Simulation summary

Task: estimate the HSE06 result for a near-interface As dangling bond with two As-Ga back bonds in Al2O3/As-terminated GaAs(001) (0.7 Å into the GaAs from interface 1, the upper As-terminated (001) face of GaAs against Al2O3, total charge +1, reaction: As-H → bare As + H in a nearby bond) (remark: one path at one site in one model; the bonds that change differ from those named; not checked against measurements).
Answer: energy of the final state relative to the neutral passivated site alone and a hole at the valence-band edge of GaAs 1.02 eV